Computed values

When polar orthorhombic HfO2 whose cation sites are 6.25% La and 6.25% Sc, with 3.12% of the O sites vacant to compensate (stress-free, single Hf28La2Sc2O62 special quasirandom structure, collective polarization reversal through the nonpolar tetragonal intermediate) is calculated with r²SCAN+rVV10 (remark: this method missed its lab check; the tetragonal structure is no minimum here, so the path may pass by others; real films switch at far lower fields), the intrinsic coercive field from the maximum slope of the switching path, forward is 13.8 MV/cm and the theoretical intrinsic coercivity from the steepest slope of the polarization-reversal path, backward is 10.1 MV/cm. We ran PBEsol on wurtzite GaN with Gd on 8.33% of the cation sites ((0001) film at -2% biaxial strain, one quasi-random Ga44Gd4N48 cell, uniform polarization reversal through the layered hexagonal structure) (remark: the same calculation in r2SCAN+rVV10 missed its lab check; real films switch at far lower fields) and found that its intrinsic coercive field from the maximum slope of the switching path, forward is 48.4 MV/cm and its theoretical intrinsic coercivity from the steepest slope of the polarization-reversal path, backward is 49.2 MV/cm.